reduced-density amorphous InGaZnO$_{4}$ (ρ = 4.75 g cm⁻³), Zn atom (neighbours O at 1.90 and 1.93 Å; nearest metal Zn at 2.74 Å; 2.34 Å from the defect) with the most spin in its sphere at an O vacancy holding one H (charge 0; as H on metal; the missing O was bonded to 1 In and 3 Zn; nearest metals Zn at 1.8 Å, Zn at 1.9 Å, In at 2.1 Å, Zn at 2.3 Å and Zn at 3.4 Å) / HSE06 on r2SCAN geometries (remark: not checked against measurements; a learned potential made the glass; the isotropic part lacks core polarization; this form is never the stable one in HSE06) / isotropic ⁶⁷Zn hyperfine coupling 385 MHz / principal ⁶⁷Zn hyperfine value (smallest in size) 372 MHz / principal ⁶⁷Zn hyperfine value (middle in size) 378 MHz / principal ⁶⁷Zn hyperfine value (largest in size) 406 MHz
amorphous mixed oxide of indium, gallium and zinc in the atomic proportions 5:1:6, Zn atom (neighbours O at 1.92, 1.94 and 1.97 Å; H at 1.86 Å; nearest metal Zn at 2.95 Å; 1.86 Å from the defect) at an O vacancy holding one H (charge 0; as H on metal; the missing O was bonded to 2 In and 2 Zn; nearest metals In at 1.6 Å, In at 2.1 Å, Zn at 2.3 Å, Zn at 3.1 Å and Zn at 3.5 Å) / r²SCAN (remark: not checked against measurements; a learned potential made the glass; it may ionize in a larger cell; the isotropic part lacks core polarization; this form is never the stable one in HSE06) / isotropic ⁶⁷Zn hyperfine coupling 24.3 MHz / principal ⁶⁷Zn hyperfine value (smallest in size) 21.6 MHz / principal ⁶⁷Zn hyperfine value (middle in size) 22.1 MHz / principal ⁶⁷Zn hyperfine value (largest in size) 29.4 MHz
amorphous mixed oxide of indium, gallium and zinc in the atomic proportions 1:1:4, Zn atom (neighbours O at 1.91, 1.92, 2.06 and 2.06 Å; nearest metal Ga at 2.86 Å; 6.32 Å from the defect) at an O vacancy holding one H (charge 0; as H on metal; the missing O was bonded to 2 Ga and 2 Zn; nearest metals Ga at 1.8 Å, Zn at 1.8 Å, Zn at 2.5 Å, Ga at 2.6 Å and Zn at 3.3 Å) / r²SCAN (remark: not checked against measurements; a learned potential made the glass; it may ionize in a larger cell; the isotropic part lacks core polarization; this form is never the stable one in HSE06) / isotropic ⁶⁷Zn hyperfine coupling 16.1 MHz / principal ⁶⁷Zn hyperfine value (smallest in size) 15.5 MHz / principal ⁶⁷Zn hyperfine value (middle in size) 15.7 MHz / principal ⁶⁷Zn hyperfine value (largest in size) 16.9 MHz